Simulation summary

According to r2SCAN, SiC (P63mc) (4H polytype, in shear on (0001) along [1-100], other stresses relaxed) has a true shear stress (at 21% shear strain) of 29.7 GPa, a true shear stress (at 24.5% shear strain) of 32.4 GPa, a true shear stress (at 28% shear strain) of 34.3 GPa, a true shear stress (at 28.9% shear strain) of 34.4 GPa and a true shear stress (at 29.3% shear strain) of 34.0 GPa.
According to B2GP-PLYP-D3(BJ)//ωB97X-D3(BJ), homolytic cleavage of the Os–I bond in gaseous OsI (remark: not checked against measurements) has a bond dissociation energy at 0 K of 2.41 eV.
At the transition-state theory on rev-vdW-DF2//r²SCAN+rVV10 level, the reaction OH* + AcOH → OAc* + H2O (AcOH = acetic acid) on hydroxylated monoclinic ZrO2(-111), with 4.5 bridging OH per nm² (1.33 nm² cell, gas at 10 Pa) (remark: this method missed its lab check on sticking probabilities; an upper limit; no saddle was found) shows a log10 of the reaction probability per collision (250 °C) of 0.0.
According to r²SCAN ΔSCF on HSE06 geometries, an added N atom (bonded to 2 Al at 1.84 to 1.94 Å, 1 Ga at 1.97 Å and 1 Zn at 2.00 Å; 1.2 Å into the amorphous Al2O3 from the interface) at an O vacancy with 2 N in place of 2 O beside it (charge +3; spin moment 1 μB; 1.3 Å into the amorphous Al2O3 from the interface) in a stack of amorphous InGaZn4O7 with an amorphous Al2O3 overlayer (remark: atoms' shifts narrowly missed their lab check; one small model of the interface; the mean of any spin-split line; includes a wider rearrangement of the stack; atoms move off their sites) has a core-level N 1s binding energy (from the valence band maximum of amorphous InGaZn4O7, calibrated to one measured line) of 395.73 eV.
At the scalar-relativistic ωB97M-V level, an isolated neutral W–W atom pair (lowest electronic state found, relative to the separate atoms) (remark: not checked against measurements) shows an interaction energy (0.45 Å apart) of 7238.3 eV, an interaction energy (0.5 Å apart) of 5084.2 eV, an interaction energy (0.6 Å apart) of 2569.9 eV, an interaction energy (0.7 Å apart) of 1381.3 eV, an interaction energy (0.8 Å apart) of 777.2 eV and an interaction energy (0.9 Å apart) of 448.2 eV.
At the transition-state theory on HSE06-D3(BJ)//r²SCAN+rVV10 level, (cyclopentadienyl)tris(dimethylamido)hafnium adsorbed on a full inhibitor layer of acetylacetone (enol) (bound by Hacac + NH2* → C5H7O2* + NH3; 3.4 per nm²), less one molecule per cell, on a-Si3N4 surface bearing 4.3 NH2 groups and 4.3 NH groups per nm² (1.16 nm² cell, gas at 10 Pa) (remark: not checked against measurements; one patch of a glass that a learned potential made; the slab has a lower form; with estimated vibrations) shows a log10 of the equilibrium fractional coverage by the intact molecule, ignoring reactions (250 °C) of -7.6.
According to scalar-relativistic LDA, an isolated neutral Li–O atom pair (lowest electronic state found, relative to the separate atoms) (remark: not checked against measurements) has an interaction energy (0.6 Å apart) of 38.18 eV, an interaction energy (0.7 Å apart) of 24.42 eV, an interaction energy (0.8 Å apart) of 14.75 eV, an interaction energy (0.9 Å apart) of 7.611 eV, an interaction energy (1 Å apart) of 2.779 eV and an interaction energy (1.1 Å apart) of -0.296 eV.
At the HSE06 on r²SCAN geometries level, an In atom (bonded to 5 O; 3.81 Å from the defect) at an O vacancy (charge 0; the missing O was bonded to 1 In, 1 Ga and 1 Zn; nearest metals Ga at 1.4 Å, In at 1.8 Å, Zn at 2.4 Å, Zn at 3.2 Å and Zn at 3.3 Å) in amorphous indium gallium zinc oxide with an atomic ratio of In:Ga:Zn = 1:1:2 (remark: such values missed their lab check, which had only other elements; a learned potential made the glass) shows a quadrupole coupling C_Q of ¹¹⁵In of 222 MHz.